cubic BN (F-43m) with C on 6.25% of the N sites (5.3×10²¹ cm⁻³), periodic array of neutral dopants, at the undoped r2SCAN lattice, no spin-orbit coupling; TASK on r²SCAN geometries (remark: the same calculation in HSE06 missed its lab check); calculated change in the gap between the host-like VBM and CBM on doping: -0.373 eV
Gd-doped polar orthorhombic HfO2 (Pca2₁) with Gd on 6.25% of cation sites and charge-compensating vacancies on 1.56% of O sites, clamped to the polar phase's (001) plane at -2% biaxial strain, in its own lowest orientation, one quasi-random Hf30Gd2O63 cell; r²SCAN+rVV10; effective coordination number of Gd: 6.3; mean Gd bond length: 2.288 angstrom; effective coordination number of Hf: 6.6; mean Hf bond length: 2.127 angstrom; effective coordination number of O: 3.4; mean O bond length: 2.131 angstrom
α-Al2O3, In atom occupying an Al lattice site, net spin 1 μB at charge +1 and 0 μB at charge 0; r2SCAN meta-GGA (remark: one charge would lose its carrier to a band; depends on the cell's size; such energies were too low in their lab check); E_em for electron capture at q = +1 (vertical, if radiative): 6.78 eV; vertical valence-band-to-defect transition energy, initial charge +1: 0.37 eV
fluorinated bixbyite In2O3(111) bearing 3.4 F per nm² in bridging sites, recoil ejection of F from the surface, kick along the outward normal to the F atom, which has 2 F-In bonds to the surface and is outermost, 1.78 nm² cell at 0 K, one trajectory after a recoil of 5.29 eV; r²SCAN molecular dynamics (remark: the fragment may still share charge with the slab where its flight was stopped); sphere-integrated magnetic moment on the F after 7.51 fs: 0.00 μ_B; sphere-integrated magnetic moment on the F after 15.91 fs: 0.00 μ_B; sphere-integrated magnetic moment on the F after 24.12 fs: 0.00 μ_B; sphere-integrated magnetic moment on the F after 35.95 fs: 0.25 μ_B; sphere-integrated magnetic moment on the F after 50 fs: 0.40 μ_B; sphere-integrated magnetic moment on the F after 63.13 fs: 0.46 μ_B
InGaZnO4 in the amorphous state, Ga atom (bonded to 4 O; 3.67 Å from the defect) at an O vacancy holding one H (charge -1; as H on metal; the missing O was bonded to 1 In, 2 Ga and 1 Zn; nearest metals Zn at 1.9 Å, Ga at 1.9 Å, In at 2.5 Å, Ga at 2.9 Å and Ga at 3.1 Å); LAK on r²SCAN geometries (remark: such values missed their lab check; a learned potential made the glass; it may ionize in a larger cell; metals trap two of the electrons, and in HSE06 such forms are almost never as stable as charge +1; includes a lasting rearrangement of the glass); C_Q(⁷¹Ga): 16.0 MHz
Si-Cl bond scission by H3PO4 in the halogen-etched Si model cluster Si(SiH3)3-Cl in water, 3 further explicit waters, etchant at 1 mol/L, associative path; LC-ωPBE-D3(BJ)/SMD//B3LYP-D4 (remark: this method missed its lab check; the change with temperature is unreliable; rough, as its top isn't a saddle); log10 of the per-bond transition state theory rate in s⁻¹ at 80 °C in 1 M etchant: 3.2; log10 of the per-bond transition state theory rate in s⁻¹ at 160 °C in 1 M etchant: 3.0
non-crystalline Ga-Zn oxide of metal composition Ga:Zn = 1:1, O atom (neighbours Ga at 1.83 Å (which has 4 O), Zn at 1.94 Å (4 O), Zn at 2.01 Å (5 O); 1.5 Å from the defect) at an O vacancy (charge +2; the missing O was bonded to 4 Zn; nearest metals Zn at 1.8 Å, Zn at 2.1 Å, Zn at 2.4 Å, Zn at 2.5 Å and Ga at 3.0 Å), 1 eV broadening, energy scale calibrated to ZnO's measured peak; LAK with a full core hole on r²SCAN geometries (remark: not checked against measurements; a learned potential made the glass); X-ray absorption cross-section σ at O K-edge peak 1 of 4: 0.93 Mb; σ_peak (O K-edge, 2nd of 4 peaks): 0.96 Mb; absolute height of the 3rd of 4 oxygen K-edge absorption peaks: 0.47 Mb; cross section at the 4th of 4 maxima in the O K-edge XANES: 0.48 Mb
β-Ga2O3(010), hydroxylated, terminal OH 5.8 nm⁻², bridging OH 5.8 nm⁻², reaction O-H* + In(acac)3 → O-In(acac)2* + Hacac (first ligand exchange), 1.37 nm² cell; RPBE//r²SCAN+rVV10 (remark: r2SCAN+rVV10 missed its lab check on barriers; crowded by its periodic images; the saddle may be that of another motion); activation barrier from the adsorbed state: 0.67 eV; transition-state energy relative to the separated reactants: 2.09 eV; reverse barrier (from the adsorbed state): 0.38 eV